Calculated properties

* ferroelectric orthorhombic HfO<sub>2</sub>, silicon–oxygen complex (Si<sub>Hf</sub>–O<sub>i</sub>), charge -1, spin 1/2, about C1 symmetry, nucleus: O with 3 Hf at 2.03 to 2.14 Å, 4.55 Å from the atom with the most spin: HSE06 (remark: this charge is never the stable one; the electron may be partly the host's own) PAW-sphere p spin population of the atom 0.014 electrons
* monoclinic O<sub>2</sub>Zr (P2<sub>1</sub>/c), iridium on the zirconium site (IrZr), charge +2, spin 3/2, about C1 symmetry, nucleus: O with 1 Ir at 1.87 Å and 2 Zr at 2.18 to 2.25 Å, 1.87 Å from the atom with the most spin: HSE06 PAW-sphere p spin population of the atom 0.216 electrons
* aluminum nitride AlN, lithium–oxygen complex (LiAl–ON), charge 0, spin 1/2, about Cs symmetry, nucleus: N with 4 Al at 1.89 to 1.91 Å, 2.89 Å from the atom with the most spin, mean of 2 alike: HSE06 PAW-sphere p spin population of the atom 0.033 electrons
* β-Ga2O3 (C2/m), Al on Ga's site next to Fe on Ga's site, charge 0, spin 5/2, on the Ga site with 6 O at a mean 2.00 Å and the Ga site with 6 O at a mean 2.00 Å, about C1 symmetry, nucleus: O with 2 Ga at 1.87 to 2.01 Å, 1 Al at 2.00 Å and 1 Fe at 2.13 Å, 2.13 Å from the atom with the most spin: HSE06 PAW-sphere p spin population of the atom 0.057 electrons
* gallium nitride GaN, cadmium–scandium complex (CdGa–ScGa), charge 0, spin 1/2, about Cs symmetry, nucleus: N with 3 Ga at 1.95 Å and 1 Cd at 2.28 Å, with the most spin: HSE06 PAW-sphere p spin population of the atom 0.393 electrons
* corundum (Al<sub>2</sub>O<sub>3</sub>), beryllium on the aluminum site (BeAl), charge +1, spin 1, about C1 symmetry, nucleus: O with 4 Al at 1.87 to 2.03 Å, 2.48 Å from the atom with the most spin: HSE06 PAW-sphere p spin population of the atom 0.107 electrons
* cubic O<sub>3</sub>Y<sub>2</sub> (Ia-3), aluminum–nitrogen complex (AlY–NO), charge 0, spin 1/2, on the Y site with 6 O at a mean 2.28 Å, about C1 symmetry, nucleus: O with 4 Y at 2.23 to 2.34 Å, 3.14 Å from the atom with the most spin: HSE06 PAW-sphere p spin population of the atom 0.015 electrons